Calculated properties

(02-21) AlMn3Hf2 surface [R-3m, rhombohedral] by r²SCAN => surface energy per unit area 2.07 J m⁻²
Be19SiO2N10 [P63/mmc] by HSE => computed minimum direct band gap 2.94 eV
LiCl [P6_3/mmc, hexagonal] by r²SCAN => theoretical density 2.11 g cm⁻³, energy above the convex hull of competing phases 17 meV atom⁻¹, cohesion energy 3.49 eV atom⁻¹ [expt.: LiCl (NaCl type, Fm-3m): cohesive energy = 3.58 eV per atom; LiCl (rock salt, Fm-3m): density = 2.068 g/cm³ (295 K, X-ray density)]
Zr6NS5O21F15 [P1, triclinic] by r²SCAN => modulus of rigidity 7 GPa, Young's modulus 18 GPa